{"compound": "IrInSe3", "space_group": "C2/m, No. 12", "method": "r²SCAN+rVV10", "band centre from the valence band top (filled shells, Se 4p) [eV]": -3.45}
{"compound": "MnAgP2O7", "space_group": "P21/c, No. 14", "method": "r²SCAN+U", "effective density of valence states at 300 K [per cm³]": 2.1e+20, "distance to the next valence band of its spin [eV]": 0.00, "distance to the valence top of the other spin [eV]": 0.32}
{"compound": "Sr2RhGe", "space_group": "R3m", "method": "r²SCAN+rVV10", "permittivity at 633 nm (ε1)": -2.9, "permittivity at 633 nm (ε2)": 6.1}
{"compound": "CuBaSeF", "space_group": "P4/nmm, No. 129", "method": "r²SCAN", "field gradient Vzz (Ba) [×10²¹ V/m²]": -0.79, "field gradient's asymmetry (Ba)": 0.00, "quadrupole coupling size (Ba) [MHz]": 4.51, "highest NQR line (Ba) [MHz]": 2.26, "field gradient Vzz (Cu) [×10²¹ V/m²]": 1.00, "field gradient's asymmetry (Cu)": 0.00}
{"compound": "Ir4Ti4Zr5", "space_group": "I4/m, No. 87", "method": "r²SCAN", "states at the Fermi level [per eV per atom]": 0.71}
{"compound": "BiPbLiCl6", "space_group": "P-31c, No. 163", "method": "r²SCAN+rVV10", "mean Bader charge (Li) [e]": 0.92, "mean Bader charge (Pb) [e]": 1.38, "mean Bader charge (Bi) [e]": 1.77, "mean Bader charge (Cl) [e]": -0.68}
{"compound": "CaAuSi", "space_group": "P-6m2", "method": "r²SCAN", "daylight through a 10 nm film [%]": 41, "width of hyperbolic range [eV]": 0.28, "mean interband ε2 from 800 to 2500 nm": 12}
{"compound": "TiK2Br2Cl4", "space_group": "I4/mmm, No. 139", "method": "r²SCAN+rVV10", "volume [Å³ per atom]": 27}